[r²SCAN] orthorhombic Au₃GeBi₂ [Imm2]: average Bader charge of Au = -0.54 e, average Bader charge of Ge = 0.48 e, average Bader charge of Bi = 0.57 e
[r2SCAN+rVV10] monoclinic C₇H₁₁N₃O₄ [P2₁]: average Bader charge of C = 0.56 e, average Bader charge of H = 0.11 e, average Bader charge of O = -1.16 e, average Bader charge of N = -0.16 e
[r²SCAN] orthorhombic ScHfCu₆ [Pmm2]: average Bader charge of Sc = 1.58 e, average Bader charge of Hf = 1.59 e, average Bader charge of Cu = -0.53 e
[r²SCAN] monoclinic KNa₃Ag₂As₂ [Pm]: average Bader charge of K = 0.72 e, average Bader charge of Na = 0.82 e, average Bader charge of Ag = -0.28 e, average Bader charge of As = -1.31 e
[r²SCAN] monoclinic Cs₂K₂IrO₄ [C2/m]: average Bader charge of Cs = 0.81 e, average Bader charge of K = 0.83 e, average Bader charge of Ir = 1.33 e, average Bader charge of O = -1.15 e
[r²SCAN] tetragonal Ti₂VCu [P4/mmm]: average Bader charge of Ti = 0.98 e, average Bader charge of V = -0.59 e, average Bader charge of Cu = -1.37 e
[r2SCAN+rVV10] monoclinic NaOH·4H₂O [C2]: average Bader charge of Na = 0.89 e, average Bader charge of O = -1.30 e, average Bader charge of H = 0.62 e
[r²SCAN] monoclinic GeSi₂S₆ [C2/c]: average Bader charge of Ge = 1.43 e, average Bader charge of Si = 2.67 e, average Bader charge of S = -1.13 e
[r²SCAN] tetragonal RbAgO [I4/mmm]: average Bader charge of Rb = 0.82 e, average Bader charge of Ag = 0.33 e, average Bader charge of O = -1.15 e
[r2SCAN+rVV10] triclinic C₁₈H₃₂O₂₂Y₂ [P-1]: average Bader charge of Y = 2.36 e, average Bader charge of H = 0.43 e, average Bader charge of C = 0.54 e, average Bader charge of O = -1.28 e
[r²SCAN] hexagonal Zr₅PdBi₃ [P6₃/mcm]: average Bader charge of Zr = 1.14 e, average Bader charge of Pd = -1.42 e, average Bader charge of Bi = -1.43 e
[r2SCAN+rVV10] triclinic C₄H₁₆N₂O₁₀ [P-1]: average Bader charge of C = 1.02 e, average Bader charge of H = 0.46 e, average Bader charge of O = -0.91 e, average Bader charge of N = -1.15 e
[r²SCAN] hexagonal YPd₆Sn₄ [P-6m2]: average Bader charge of Y = 1.72 e, average Bader charge of Pd = -0.56 e, average Bader charge of Sn = 0.41 e
[r²SCAN] monoclinic Na₃PaF₇ [Cm]: average Bader charge of Na = 0.91 e, average Bader charge of Pa = 2.90 e, average Bader charge of F = -0.81 e
[r²SCAN] orthorhombic Ti₁₂Zn₃Sb [Pmmm]: average Bader charge of Ti = 0.57 e, average Bader charge of Zn = -1.66 e, average Bader charge of Sb = -1.82 e
[r2SCAN+rVV10] triclinic C₁₆H₁₄CoN₂O₅ [P-1]: average Bader charge of N = -1.33 e, average Bader charge of H = 0.16 e, average Bader charge of Co = 1.40 e, average Bader charge of C = 0.33 e, average Bader charge of O = -1.27 e
[r2SCAN+rVV10] triclinic Tl₄GeSiS₆ [P1]: average Bader charge of Tl = 0.63 e, average Bader charge of Ge = 1.40 e, average Bader charge of Si = 2.67 e, average Bader charge of S = -1.10 e
[r²SCAN] tetragonal Ni₄Pt₄Cu₅ [I4/m]: average Bader charge of Ni = 0.23 e, average Bader charge of Pt = -0.56 e, average Bader charge of Cu = 0.26 e
[r²SCAN] Mo2AlSi3 [P4mm]: average Bader charge of Mo = -0.31 e, average Bader charge of Al = 1.70 e, average Bader charge of Si = -0.36 e
[r²SCAN] La2CuTiS5 [Cmc21]: average Bader charge of La = 1.90 e, average Bader charge of Cu = 0.49 e, average Bader charge of Ti = 1.67 e, average Bader charge of S = -1.19 e
[r2SCAN+rVV10] orthorhombic SrY₄Te₆ [Cmcm]: average Bader charge of Sr = 1.49 e, average Bader charge of Y = 1.74 e, average Bader charge of Te = -1.41 e
[r²SCAN] tetragonal LaCu₉Al₂ [I4₁/amd]: average Bader charge of La = 1.57 e, average Bader charge of Cu = -0.51 e, average Bader charge of Al = 1.53 e
[r²SCAN] tetragonal Ti₃CuGa₂ [P4/mmm]: average Bader charge of Ti = 1.03 e, average Bader charge of Cu = -1.13 e, average Bader charge of Ga = -0.98 e
[r2SCAN+rVV10] trigonal Y₃BiSb₂ [P-3m1]: average Bader charge of Y = 1.73 e, average Bader charge of Bi = -1.67 e, average Bader charge of Sb = -1.76 e